First-principles data

Task: estimate the HSE06 result for orthorhombic Ca3Mg3Ni4O12 (#65).
Answer: largest atomic spin magnetic moment 0.845 μB

Q: What does r2SCAN+D3(BJ)-ATM give for the (11-20) surface of FrOsF6 (R-3) (8.1 Å film)?
A: The largest atomic spin magnetic moment is 1.654 μB.

Task: estimate the r2SCAN+rVV10 result for orthorhombic Ti2Cl3I3 (#38) (remark: doubtful: the cell's symmetry or starting geometry may have kept it from a lower structure).
Answer: largest atomic spin magnetic moment 0.003 μB

Q: What does GGA-PBEsol give for a (001) slab of monoclinic Na3HoCl6 (#14) (film thickness 10.1 Å) (remark: doubtful: the cells may be in different spin or electronic states, so their differences needn't come from the stated change)?
A: The largest atomic spin magnetic moment is 3.845 μB.

Q: What does LDA+SOC give for tetragonal Fe2MnSnN (#123)?
A: The largest atomic spin magnetic moment is 0.036 μB.

Task: estimate the GGA-PBEsol result for triclinic CuTa2O6 (#2) (remark: doubtful).
Answer: largest atomic spin magnetic moment 0.603 μB

Q: What does PBEsol+SOC give for monoclinic Ba2SrIrO6 (#12)?
A: The largest atomic spin magnetic moment is 1.109 μB and the magnitude of the largest atomic orbital magnetic moment is 0.117 μB.

Q: What does vdW-DF-C09 give for a W-for-vanadium substitution (W_V) (site 1 of 2) in triclinic VSb2Se4 (#2) (1 out of 4)?
A: The largest atomic spin magnetic moment is 2.566 μB.

Task: estimate the r2SCAN+rVV10 result for a sheet of rhombohedral CrCl3 (R-3) (2 layers).
Answer: largest atomic spin magnetic moment 2.955 μB

Q: What does HSEsol give for the (110) surface of CrGeO4 (I41md) (8.8 Å film)?
A: The largest atomic spin magnetic moment is 1.947 μB.

Task: estimate the HSE06 result for a (100) slab of tetragonal MgMnCu2S4 (#121) (film thickness 10.6 Å).
Answer: largest atomic spin magnetic moment 4.270 μB

Task: estimate the r²SCAN result for a Hf-for-Y substitution (HfY) in trigonal La2Y2Lu2O9 (#164) (1 out of 6).
Answer: largest atomic spin magnetic moment 0.063 μB

Task: estimate the HSE06 result for a (110) slab of monoclinic Sr2Ru3O8 (#12) (film thickness 5.4 Å).
Answer: largest atomic spin magnetic moment 1.334 μB

Task: estimate the r2SCAN+rVV10 result for wurtzstannite Cu2MnGeSe4.
Answer: largest atomic spin magnetic moment 4.374 μB

Q: What does HSE06 give for trigonal BaMnP2Se8 (#147)?
A: The largest atomic spin magnetic moment is 3.840 μB.

Q: What does HISS give for a (100) slab of double perovskite Sr2CuOsO6 (film thickness 5.3 Å)?
A: The largest atomic spin magnetic moment is 0.483 μB.

Q: What does HSE12 give for trigonal TiMo3S7Te (#156)?
A: The largest atomic spin magnetic moment is 0.599 μB.

Q: What does LDA give for orthorhombic MgZnV2O6 (#38)?
A: The largest atomic spin magnetic moment is 0.976 μB.

Q: What does HISS give for Mn3FeSn2F12 (C2)?
A: The largest atomic spin magnetic moment is 4.463 μB.

Task: estimate the HSE06 result for monoclinic Cd4FeOTe2Se2 (#5).
Answer: largest atomic spin magnetic moment 3.516 μB

Q: What does r2SCAN+rVV10 give for a neutral Mn vacancy in MnVSe3 (Pm) (30-atom cell) (remark: doubtful)?
A: The largest atomic spin magnetic moment is 3.828 μB.

Q: What does r2SCAN+rVV10 give for a (010) slab of monoclinic Ag2Cr2SiS6 (#12) (film thickness 15.4 Å) (remark: not the ground state)?
A: The largest atomic spin magnetic moment is 2.863 μB.

Q: What does r²SCAN give for NiB4O7 (Cmcm)?
A: The largest atomic spin magnetic moment is 1.704 μB.

Q: What does PBEsol+SOC give for Mn substituting for Ga in zinc-blende GaSb (F-43m) (1 in 16)?
A: The largest atomic spin magnetic moment is 3.848 μB and the magnitude of the largest atomic orbital magnetic moment is 0.041 μB.